* Ti2SiAsTe2 [P-4m2]: rev-vdW-DF2 volume 20.8 Å³/atom
* Sr2H2(BH4)I [R3m]: DFT (r2SCAN) formation energy -0.67 eV/atom